Calculated properties

Within r²SCAN, rhombohedral B1 Hf2 In1 (space group R-3m, No. 166) is found to have a computed fundamental gap including spin–orbit effects of 0.00 eV.
trigonal Ba1 Pd1 Pt2 Si2 (space group P-3m1, No. 164) was studied in r²SCAN, where its computed fundamental gap including spin–orbit effects equals 0.00 eV.
tetragonal Pd6 Sb1 Sc1 (space group P4/mmm, No. 123) was studied in HSE06, where its computed fundamental gap including spin–orbit effects equals 0.00 eV.
ScHf2ZrP4 (space group P2/m) was studied in r²SCAN, where its computed fundamental gap including spin–orbit effects equals 0.00 eV.
Within r²SCAN, YPdPtAl (space group P-6m2) is found to have a computed fundamental gap including spin–orbit effects of 0.00 eV.
Within r²SCAN, Ta2NbPt8 (space group C2/m) is found to have a computed fundamental gap including spin–orbit effects of 0.00 eV.
Within HSE06, Ba4PtTi3O12 (space group P3m1) is found to have a computed fundamental gap including spin–orbit effects of 2.39 eV.
orthorhombic Co1 La2 Sn4 (space group Amm2, No. 38) was studied in r²SCAN, where its computed fundamental gap including spin–orbit effects equals 0.00 eV.
Within r2SCAN+rVV10, hexagonal La3 Sb5 Sc1 (space group P6_3/mcm, No. 193) is found to have a computed fundamental gap including spin–orbit effects of 0.00 eV.
trigonal Au1 Sb1 Te1 (space group P3m1, No. 156) was studied in HSE06, where its computed fundamental gap including spin–orbit effects equals 0.00 eV.
tetragonal Ag15 Au1 In4 (space group P4/mmm, No. 123) was studied in r²SCAN, where its computed fundamental gap including spin–orbit effects equals 0.00 eV.
tetragonal Ce2 O2 Sn1 (space group I4/mmm, No. 139) was studied in r²SCAN, where its computed fundamental gap including spin–orbit effects equals 0.00 eV.
Within HSE06, Bi3RhO7 (space group C2221) is found to have a computed fundamental gap including spin–orbit effects of 0.00 eV.
hexagonal Si6 Ta3 V7 (space group P-62m, No. 189) was studied in r²SCAN, where its computed fundamental gap including spin–orbit effects equals 0.00 eV.
Sr2AuSn3 (space group Cm) was studied in r²SCAN, where its computed fundamental gap including spin–orbit effects equals 0.00 eV.
monoclinic Ca2 Ir2 P1 (space group C2/c, No. 15) was studied in r²SCAN, where its computed fundamental gap including spin–orbit effects equals 0.00 eV.
Within r²SCAN, monoclinic Ga5 Pt2 Sr5 (space group C2/m, No. 12) is found to have a computed fundamental gap including spin–orbit effects of 0.00 eV.
Within HSE06, Ba2In2SnBi4 (space group C2/m) is found to have a computed fundamental gap including spin–orbit effects of 0.00 eV.
Within r2SCAN+rVV10, Bi8S9 (space group R-3m) is found to have a computed fundamental gap including spin–orbit effects of 0.00 eV.
CsAgPaSe4 (space group P21/m) was studied in r2SCAN+rVV10, where its computed fundamental gap including spin–orbit effects equals 0.00 eV.
Within r²SCAN, monoclinic Ni2 Pt2 Zn3 (space group C2/m, No. 12) is found to have a computed fundamental gap including spin–orbit effects of 0.00 eV.
tetragonal Au7 Sb1 Sr2 (space group P-4m2, No. 115) was studied in HSE06, where its computed fundamental gap including spin–orbit effects equals 0.00 eV.
hexagonal Ir1 Nb4 S8 (space group P6_3/mmc, No. 194) was studied in HSE06, where its computed fundamental gap including spin–orbit effects equals 0.00 eV.
Within r²SCAN, tetragonal Pd15 Pt1 Zn4 (space group P4/mmm, No. 123) is found to have a computed fundamental gap including spin–orbit effects of 0.00 eV.
monoclinic Pd1 Rh2 Sn4 (space group C2/m, No. 12) was studied in r²SCAN, where its computed fundamental gap including spin–orbit effects equals 0.00 eV.
trigonal Cl1 H3 Pu2 (space group P-3m1, No. 164) was studied in r²SCAN, where its computed fundamental gap including spin–orbit effects equals 0.00 eV.
Within HSE06, Cu3AsTe4 (space group I-42m) is found to have a computed fundamental gap including spin–orbit effects of 0.00 eV.
cubic Ca1 O4 Pt3 (space group Pm-3n, No. 223) was studied in HSE06, where its computed fundamental gap including spin–orbit effects equals 0.00 eV.
Within r2SCAN+rVV10, trigonal Cm2SiI2 (space group P-3m1, No. 164) is found to have a computed fundamental gap including spin–orbit effects of 0.00 eV.
tetragonal Co3 Fe1 Hf4 (space group I4/mmm, No. 139) was studied in r²SCAN, where its computed fundamental gap including spin–orbit effects equals 0.00 eV.
V12FeSn3 (space group Pmmm) was studied in r²SCAN, where its computed fundamental gap including spin–orbit effects equals 0.00 eV.
Within r²SCAN, orthorhombic Co2 Hf5 Te2 (space group Cmcm, No. 63) is found to have a computed fundamental gap including spin–orbit effects of 0.00 eV.